Calculated properties

gaseous HfMeCl, name: chloro(methyl)hafnium / G0W0@ωB97X-D3(BJ)//ωB97X-D3(BJ) (remark: not checked against measurements) / binding energy of occupied level 1 (counted from the highest, with levels of like energy grouped) 7.1 eV / binding energy of occupied level 2 (counted from the highest, with levels of like energy grouped) 10.3 eV / binding energy of occupied level 3 (counted from the highest, with levels of like energy grouped) 12.0 eV / binding energy of occupied level 4 (counted from the highest, with levels of like energy grouped) 12.9 eV / binding energy of occupied level 5 (counted from the highest, with levels of like energy grouped) 14.3 eV / binding energy of occupied level 6 (counted from the highest, with levels of like energy grouped) 22.0 eV
gaseous GeF2Cl, name: chlorodifluorogermyl radical / G0W0@ωB97X-D3(BJ)//ωB97X-D3(BJ) (remark: not checked against measurements) / binding energy of occupied level 1 (counted from the highest, with levels of like energy grouped) 10.9 eV / binding energy of occupied level 2 (counted from the highest, with levels of like energy grouped) 12.9 eV / binding energy of occupied level 3 (counted from the highest, with levels of like energy grouped) 13.1 eV / binding energy of occupied level 4 (counted from the highest, with levels of like energy grouped) 14.5 eV / binding energy of occupied level 5 (counted from the highest, with levels of like energy grouped) 15.0 eV / binding energy of occupied level 6 (counted from the highest, with levels of like energy grouped) 15.2 eV
gaseous RhCp(CO)(PF3), name: carbonyl(cyclopentadienyl)(trifluorophosphine)rhodium / G0W0@ωB97X-D3(BJ)//ωB97X-D3(BJ) (remark: not checked against measurements) / binding energy of occupied level 1 (counted from the highest, with levels of like energy grouped) 7.7 eV / binding energy of occupied level 2 (counted from the highest, with levels of like energy grouped) 8.5 eV / binding energy of occupied level 3 (counted from the highest, with levels of like energy grouped) 9.5 eV / binding energy of occupied level 4 (counted from the highest, with levels of like energy grouped) 9.8 eV / binding energy of occupied level 5 (counted from the highest, with levels of like energy grouped) 10.5 eV / binding energy of occupied level 6 (counted from the highest, with levels of like energy grouped) 10.7 eV
gaseous InMe(SiH3), name: methyl(silyl)indium / G0W0@ωB97X-D3(BJ)//ωB97X-D3(BJ) (remark: not checked against measurements) / binding energy of occupied level 1 (counted from the highest, with levels of like energy grouped) 6.9 eV / binding energy of occupied level 2 (counted from the highest, with levels of like energy grouped) 8.9 eV / binding energy of occupied level 3 (counted from the highest, with levels of like energy grouped) 9.4 eV / binding energy of occupied level 4 (counted from the highest, with levels of like energy grouped) 12.2 eV / binding energy of occupied level 5 (counted from the highest, with levels of like energy grouped) 12.3 eV / binding energy of occupied level 6 (counted from the highest, with levels of like energy grouped) 12.8 eV